First-principles data

the reaction Hf(N(CH3)2)Cp(NH)* → Hf(N(CH3)2)CpN* + H* on Hf/N-terminated HfN(100) by r²SCAN+rVV10//rev-vdW-DF2 (remark: the same calculation in rev-vdW-DF2 missed its lab check; the barrier may be too low, as DFT didn't follow the whole path) → activation barrier relative to the adsorbed reactant 1.53 eV
aqueous [Zr(C3H4O3)(H2O)6]²⁺ ion, square antiprismatic, singlet, ligand bound by 1 alcohol O and 1 carboxyl O; ligand, in any protonation state: L-lactate by ωB97M-V/SMD//B3LYP-D4 with no outer waters → Zr partial atomic charge (IAO) 1.79 e, intrinsic atomic orbital charge on the L-lactate ligand -1.02 e, average H2O ligand charge (IAO) 0.21 e, maximum hydrogen IAO charge 0.448 e
initially bare GaN(10-10), after replacing 2 N by 3 O at 4.1 places per nm², A = 0.99 nm² per surface cell by r²SCAN+rVV10 → E_HOMO of the slab's top half (vs. vacuum level) -6.96 eV, local LUMO energy in the slab's upper half (vacuum level as zero) -5.10 eV
tungsten carbide (WC) (P-6m2), Pt-on-C substitution (Pt_C) by PBEsol on r²SCAN geometries (remark: not checked against measurements) → solution energy of Pt relative to bulk Pt and diamond 8.24 eV
am-InGaZnO4, O atom (bonded to 2 In and 1 Ga; 3.69 Å from the defect) at an O vacancy with one H 4.2 Å away (charge -1; as H on metal; the missing O was bonded to 2 In, 1 Ga and 1 Zn; the metals nearest to the vacant site are In at 1.6 Å, In at 2.0 Å, Zn at 2.2 Å, Ga at 3.3 Å and Ga at 3.4 Å) by DFT-r2SCAN (remark: such values missed their lab check; a learned potential made the glass; metals trap two of the electrons, and in HSE06 such forms are almost never as stable as charge +1; the sign means little, as η is near 1) → electric quadrupole coupling constant C_Q of the O-17 nucleus -3.80 MHz, η (EFG) 0.95
pristine (10-10)-oriented slab of wurtzite-phase ZnO, surface Zn atom (bonded to 3 O, and to I of the adsorbate; 0.1 Å below the adsorbate-free surface's top heavy atom; one of 2 alike) beside reacted SiH2I2 (split into H2ISi (on O and Zn) and I (on Zn)), θ = 0.75 nm⁻² by r²SCAN ΔSCF on r²SCAN+rVV10 geometries (remark: its lab check passed, but had no case like this; other products may be lower) → ΔEB(Zn 2p3/2) relative to the substrate line 0.75 eV, Zn 2p3/2 BE shift from the substrate line (initial-state part only) 0.84 eV, core-hole screening contribution to the Zn 2p3/2 BE shift relative to the substrate signal -0.09 eV
the first transition state in the aqueous cleavage of the Mo-N bond of MoO2(OH)-NHMoO2OH (a cluster model of the oxidised surface of a nitride of Mo) by H3PO4, 3 further explicit waters, etchant at 1 mol/L, a path on which the metal first binds the new group; at this point: Mo-O forms by B3LYP-D4/C-PCM → interatomic distance r(Mo-N) for the bond to the departing group 2.216 angstrom, unsigned wavenumber of the imaginary mode 36 cm⁻¹, r(Mo–O, forming) 3.032 angstrom, bond angle between the attacking and departing groups 97 degrees
shorted capacitor of polar (Pca21) Hf0.5Zr0.5O2 (001) on Ti-ended TiN(111) and under Mo(110), 8 cation planes thick, ordered alloy, rock-salt TiN and bcc Mo strained to fit the film, abrupt single-domain model, polarization counted from cubic fluorite, polarized toward the top interface by RPBE on r²SCAN+rVV10 geometries (remark: not checked against measurements) → Ez in the film (+z along the out-of-plane polarization) 3.3 MV/cm